Computed values

[r²SCAN with half a core hole] amorphous InGaZnO4 of low density (4.75 g/cm³), O atom (neighbours Ga at 1.83 Å (which has 4 O), Ga at 1.87 Å (4 O), Zn at 2.06 Å (4 O)), defect-free, quenched sample 5, 1 eV broadening, energy scale calibrated to ZnO's measured peak (remark: such values missed their lab check; a learned potential made the glass): onset of the O K-edge absorption (where the cross-section reaches 0.25 Mb) = 532.37 eV, centroid of the O K-edge absorption (over 528 to 548 eV) = 538.94 eV, peak energy of the O K-edge absorption (1st of 2 peaks) = 535.6 eV, peak energy of the O K-edge absorption (2nd of 2 peaks) = 540.1 eV